zinc-blende GeSi [F-43m], interstitial P, ordered model, charge +1
functional: DFT-r2SCAN
remark: rough, as an atom is too loosely held to be harmonic
stretching force constant between P and Si (the 3 nearest Si): 4.1 eV/Å²
stretching force constant between P and Ge (the 3 nearest Ge): 3.7 eV/Å²